crystal; space group; system; functional; remark; result
aqueous conversion of [Zn(C2H8N2)2(H2O)2]²⁺ (octahedral, singlet, ligand bound by 4 amine N) to [Zn(C2H8N2)2(H2O)]²⁺ (trigonal bipyramidal, singlet, ligand bound by 4 amine N); -; "balanced by liquid water; ligand, in any protonation state: ethylenediamine"; PBE0-D3(BJ)/SMD//B3LYP-D4 with no outer waters; not checked against measurements; standard Gibbs energy change at 25 °C -6.7 kJ mol⁻¹
ZnO; -; substitutional carbon impurity at the oxygen site, charge -1, Cs symmetry; HSE06 at r2SCAN's lattice; -; mean separation of the defect's carbon atom from 4 neighbouring zinc atoms 1.958 Å
amorphous indium gallium zinc oxide with an atomic ratio of In:Ga:Zn = 1:2:1; -; "O atom (bonded to 3 In and 1 Ga; 2.60 Å from the defect) at an O vacancy holding two H (charge 0; as two H on metals; the missing O was bonded to 3 In; nearest metals In at 2.1 Å, In at 2.1 Å, In at 2.1 Å, Ga at 3.2 Å and Zn at 3.7 Å)"; r²SCAN; "not checked against measurements; a learned potential made the glass; with the core hole its sign may differ"; "initial-state contribution to the O 1s binding energy shift from the average over O atoms in the defect-free film 0.48 eV; initial-state ΔBE(O 1s) vs. the same atom without the defect 0.32 eV"
amorphous indium gallium zinc oxide with an atomic ratio of In:Ga:Zn = 1:3:2; -; "O atom (bonded to 2 Ga and 1 Zn; 2.67 Å from the defect) at an O vacancy holding one H (charge -1; as H on metal; the missing O was bonded to 1 In and 2 Ga; nearest metals Ga at 1.8 Å, Ga at 2.0 Å, Ga at 2.8 Å, In at 3.0 Å and Zn at 3.3 Å)"; r²SCAN; "not checked against measurements; a learned potential made the glass; metals trap two of the electrons, and in HSE06 such forms are almost never as stable as charge +1; includes a lasting rearrangement of the glass; without the cell's charged background, about 0.2 eV higher per unit of positive charge; with the core hole its sign may differ"; "initial-state contribution to the O 1s binding energy shift from the average over O atoms in the defect-free film -0.36 eV; initial-state ΔBE(O 1s) vs. the same atom without the defect -0.08 eV"
O dangling bond (backed by one Hf) with added H near the interface of amorphous HfO2 on monolayer WSe2; -; 1.3 Å into the amorphous HfO2 from interface 1; HISS; "one site in one model; a lower structure may be missing; not checked against measurements"; "energy released on binding a free H atom, with the defect in charge state 0 both before and after 5.37 eV; binding energy (positive if bound) relative to a free H atom (Fermi level at the VBM of monolayer WSe2) 5.08 eV; binding energy (positive if bound) relative to a free H atom (Fermi level at mid-gap of monolayer WSe2) 4.64 eV; binding energy (positive if bound) relative to a free H atom (Fermi level at the CBM of monolayer WSe2) 3.74 eV"
NF3 on clean anatase TiO2(101); -; coverage 0.86 per nm², intact; r2SCAN+rVV10; at best metastable, as a reacted form is lower in r2SCAN+rVV10; "energy cost of deforming the surface to its adsorbed geometry 0.02 eV; molecular deformation energy on adsorption 0.02 eV; interaction term of the adsorption energy, with adsorbate and surface in their deformed geometries -0.48 eV; nonlocal correlation contribution to the adsorption energy (dispersion) -0.19 eV; zero-point energy change upon adsorption (ΔZPE) 0.04 eV; maximum adsorbate vibrational wavenumber (harmonic approximation) 1079 cm^-1"
initially bare NiSi(010), in the setting Pnma, whose b is the shortest axis, after adsorbing 14.2 Br per nm²; -; 1.13 nm² cell; r2SCAN+rVV10; "a rebuilt layer, which a real surface needn't reach; the starting surface has a lower form"; "Φ 5.74 eV; ΔΦ relative to the unmodified surface 0.96 eV"
V8C7; P4_332; -; rev-vdW-DF2; -; "highest phonon wavenumber, LO-TO splitting not included 797 cm^-1; zero-point vibrational energy (ZPVE) 0.084 eV/atom; lattice vibrational entropy at T = 298 K per mol of formula units 197.8 J/(mol K)"